Simulation summary

With r²SCAN+rVV10, we obtain for Cs2AgMnTe4 (I-4m2) a ΔE_f of -0.76 eV atom⁻¹.

When As2O3 (claudetite (monoclinic), P21/c) is measured, the formation enthalpy is -654.8 kJ/mol. Calculations on As2O3 (P2_1, No. 4) with r²SCAN+D4 yield a ΔE_f of -1.27 eV atom⁻¹.

With r2SCAN, we obtain for RbTiF5 (Imma) a ΔE_f of -3.59 eV atom⁻¹.

With r²SCAN+D4, we obtain for PtOF2 (C2/m, No. 12) a ΔE_f of -1.05 eV atom⁻¹.

With PBE, we obtain for NdSc3(BO3)4 (R32, No. 155) a ΔE_f of -3.02 eV atom⁻¹.

Calculations on BiHfSbO6 (P312, No. 149) with HSE06 yield a ΔE_f of -2.04 eV atom⁻¹.

With r2SCAN, we obtain for CrCoSi (Pnma, No. 62) a ΔE_f of -0.38 eV atom⁻¹.

With r2SCAN, we obtain for Cs2PdF4 (C2/m, No. 12) a ΔE_f of -2.37 eV atom⁻¹.

With r²SCAN+rVV10, we obtain for Tl3PS4 (I-43m, No. 217) a ΔE_f of -0.46 eV atom⁻¹.

Calculations on ThIr2Be2 (I4/mmm, No. 139) (non-spin-polarized) with r2SCAN yield a ΔE_f of -0.77 eV atom⁻¹.

With HSE06, we obtain for RbOsCl6 (R-3) a ΔE_f of -0.96 eV atom⁻¹.

Calculations on NaCu2InI6 (C2/m, No. 12) with r²SCAN+rVV10 yield a ΔE_f of -0.59 eV atom⁻¹.

Calculations on GdPdGa (Pnma) with PBE yield a ΔE_f of -0.87 eV atom⁻¹.

Calculations on GdAu2 (Imma, No. 74) with r2SCAN yield a ΔE_f of -0.80 eV atom⁻¹.

Calculations on CaFe3O5 (Cmcm) with r²SCAN+U yield a ΔE_f of -2.03 eV atom⁻¹.

With r2SCAN, we obtain for WCoP (P-62m) a ΔE_f of -0.35 eV atom⁻¹.

With r²SCAN+D4, we obtain for TaOI3 (C2/m, No. 12) a ΔE_f of -1.27 eV atom⁻¹.

Calculations on K3AlNb2O8 (P-3m1, No. 164) with r2SCAN yield a ΔE_f of -2.68 eV atom⁻¹.

With PBE, we obtain for NpPd3Be2 (P6/mmm, No. 191) a ΔE_f of -0.42 eV atom⁻¹.

Measurements on CrSi2 (P6222) find a formation enthalpy of -23.1 kcal/mol (298 K). With r2SCAN, we obtain for CrSi2 (I4/mmm) a ΔE_f of -0.27 eV atom⁻¹.

With r2SCAN, we obtain for LiCrTe2 (P-3m1, No. 164) a ΔE_f of -0.75 eV atom⁻¹.

With r2SCAN, we obtain for CsPt2In (I-42d, No. 122) a ΔE_f of 0.17 eV atom⁻¹.

Calculations on CaCdPb (P6_3mc, No. 186) with PBE yield a ΔE_f of -0.40 eV atom⁻¹.

Calculations on Ba2BiO3I (P21/m) with r²SCAN+rVV10 yield a ΔE_f of -2.26 eV atom⁻¹.